r2SCAN+rVV10 run on amorphous SiO2 surface bearing 4.1 OH groups per nm², reaction O-SiH2(NEt2)* + H2O → O-SiH2(OH)* + HNEt2 (co-reactant's ligand exchange; following O-H* + SiH2(NEt2)2 → O-SiH2(NEt2)* + HNEt2; the grafted Si is bonded to one O of the surface), 1.45 nm² cell (remark: not checked against measurements; one patch of a glass that a learned potential made) finished: energy of adsorption before reaction, with negative values for bound states = -0.44 eV, reaction energy after desorption of the gaseous product, relative to the separated reactants = -0.27 eV
HSE06-D3(BJ)//r2SCAN+rVV10 run on bare Si(100), with buckled dimers (p(2×2)), etch step CHF3(g) → CHF2 (on 1 Si) + F (on 1 Si) (CHF3 breaking its C-F bond), 1.18 nm² cell (remark: not checked against measurements) finished: energy of adsorption before the reaction step (negative if bound) = -0.24 eV, reaction energy from the separated reactants to the product = -2.46 eV